At the r²SCAN level, HfTiC in Cmmm shows a lattice constant a of 7.065 Å, a cell parameter along the b axis of 7.667 Å and a lattice constant c of 3.252 Å.